| crystal | space group | method | mean interatomic distance between zirconium and its 6 nearest neighbouring atoms [Å] |
|---|---|---|---|
| ZrSn2GeSi4O16 | Fmmm, orthorhombic | GGA-PBEsol | 2.027 |